Calculated properties

monoclinic HfO2, pair made of a W atom occupying a Hf lattice site and a Si atom occupying a Hf lattice site by PBE0 => binding energy (positive if they attract) (Si_Hf(+1) + W_Hf(+2) → Si_Hf–W_Hf(+3)) 0.33 eV, binding energy (positive if they attract) (Si_Hf(0) + W_Hf(+2) → Si_Hf–W_Hf(+2)) 0.81 eV, binding energy (positive if they attract) (Si_Hf(0) + W_Hf(+1) → Si_Hf–W_Hf(+1)) 0.44 eV, binding energy (positive if they attract) (Si_Hf(0) + W_Hf(0) → Si_Hf–W_Hf(0)) 0.05 eV, binding energy (positive if they attract) (Si_Hf(-1) + W_Hf(0) → Si_Hf–W_Hf(-1)) 0.03 eV, binding energy (positive if they attract) (Si_Hf(-1) + W_Hf(-1) → Si_Hf–W_Hf(-2)) 0.03 eV